DFT results

With DFT (r2SCAN), we obtain for zinc-blende indium phosphide (under +2.4% shear between [110] and [001]) an energy relative to the unstrained cell of 2.124 meV/atom and a shear stress of 1.101 GPa.